{"compound": "surface step IrF6* + Zn* → IrF5* + ZnF* on the (111) face of iridium", "method": "rev-vdW-DF2", "length of the breaking Ir-F bond in the transition state [Å]": 2.21, "length of the forming F-Zn bond in the transition state [Å]": 2.90, "imaginary frequency of the transition state (magnitude, rigid slab) [cm^-1]": 39, "transition-state net Bader charge of the adsorbate [e]": -0.91, "ZPE correction to E_a,fwd [eV]": -0.01}